DFT results

Within PBEsol at r2SCAN's lattice, the nitrogen interstitial in zinc-blende AsGa (F-43m, #216) (q = +1, point group Cs) (remark: the structure may be metastable in r2SCAN) is found to have a bond length N-Ga (at the defect, 64-site cell, one k-point) of 1.861 Å.

Within RPBE at r2SCAN's lattice, Ga on Mg's site next to N on O's site in MgO (Fm-3m) (charge 0, C4v symmetry) is found to have a bond length N-Ga (at the defect) of 1.921 Å.